Simulation summary

Formula  Space group  System  Functional  Result
hexagonal LuFe₆Sn₆  No. 191  -  r2SCAN meta-GGA  bulk modulus 105 GPa
tetragonal BaSr₂Ti₂O₇  No. 139  -  HSE06 hybrid DFT  computed least direct gap 3.55 eV
orthorhombic Mg₂PN₃  No. 36  -  diffusion Monte Carlo on cohesion (with LDA's fixed nodes, against r2SCAN)  correction by diffusion Monte Carlo to the cohesive energy -0.06 eV per atom
cubic In₈As₇P  No. 216  -  G0W0 with spin-orbit coupling  computed band gap 0.4 eV
orthorhombic Ba₂Ta₂O₇  No. 63  -  r2SCAN meta-GGA  density 7.64 g/cm³; energy above competing phases 14 meV/atom; cohesive energy 6.92 eV/atom
AgZn2GaS4  Pmn21  (010) surface  r2SCAN meta-GGA  surface energy 0.4 J/m2
orthorhombic Li₂InO₂F  No. 59  -  r2SCAN meta-GGA  formation energy -2.3 eV/atom
orthorhombic MgSiAsP  No. 24  -  diffusion Monte Carlo on cohesion (with LDA's fixed nodes, against r2SCAN)  correction by diffusion Monte Carlo to the cohesive energy -0.05 eV per atom
monoclinic ScHf₄NbSi₄  No. 6  (10-2) facet  r2SCAN meta-GGA  surface energy 2.3 J/m2
orthorhombic La₂OsB₁₀  No. 55  -  r2SCAN meta-GGA  density 6.71 g/cm³; energy above competing phases -4 meV/atom; cohesive energy 6.58 eV/atom; states at Fermi level 0.09 per eV per atom
hexagonal Co₃Ni  No. 194  -  r2SCAN meta-GGA  magnetic moment 1.5 μB/atom
trigonal Ba₃Bi₂TeO₉  No. 165  -  r2SCAN meta-GGA  computed band gap 2.6 eV
tetragonal rutile SnO₂  -  temperature: 1200  PET-MAD corrected by r2SCAN, by classical dynamics  mean linear thermal expansion from 300 K to 1200 K in dynamics under a potential corrected by DFT 6.5 10⁻⁶/K
cubic ScCu₄In  No. 216  -  r2SCAN meta-GGA  volume 14 Å³/atom
CoPtO₂ delafossite  -  -  r2SCAN+rVV10  density 11.72 g/cm³; energy above competing phases -124 meV/atom; cohesive energy 5.32 eV/atom; states at Fermi level 0.10 per eV per atom
monoclinic SnVO₂  No. 12  -  r2SCAN meta-GGA  computed band gap 0.0 eV
orthorhombic Sc₂TeSe₂  No. 71  -  AFQMC on cohesion (against r2SCAN)  correction by AFQMC to the cohesive energy -0.06 eV per atom
cubic Co₃InC  No. 221  (310) facet  r2SCAN meta-GGA  surface energy 2.0 J/m2
orthorhombic AgBiSCl₂  No. 63  -  r2SCAN+rVV10  formation energy -0.8 eV/atom
V2S3  P21/m  -  r2SCAN meta-GGA  formation energy -1.2 eV/atom
tetragonal FeZrTaO₆  No. 102  -  r2SCAN+U  volume 12 Å³/atom
delta-AuSn  No. 194  (21-30) facet  r2SCAN meta-GGA  work function 4.4 eV
triclinic LiHC₂O₂  No. 2  -  diffusion Monte Carlo on cohesion (with LDA's fixed nodes, against r2SCAN+rVV10)  correction by diffusion Monte Carlo to the cohesive energy -0.05 eV per atom
tetragonal MgHgSn₂P₄  No. 82  (114) facet  r2SCAN+rVV10  surface energy 0.9 J/m2